Calculated properties

| formula | system | functional | remark | initial-state O 1s core-level binding energy shift relative to the O average in the defect-free film [eV] | initial-state O 1s core-level binding energy shift relative to the same atom in the defect-free structure [eV] |
|---|---|---|---|---|---|
| a-InGaZnO4 (low density, 5.24 g/cc) | O atom (bonded to 1 In and 3 Zn; 3.54 Å from the defect) at an O vacancy holding one H (charge +1; as H on metal; the missing O was bonded to 2 In and 2 Zn; nearest metals In at 2.2 Å, Zn at 2.3 Å, Zn at 3.2 Å, In at 3.3 Å and Ga at 3.5 Å) | DFT-r2SCAN | not checked against measurements; a learned potential made the glass; includes a lasting rearrangement of the glass; without the cell's charged background, about 0.2 eV higher per unit of positive charge; with the core hole its sign may differ | 0.27 | 0.31 |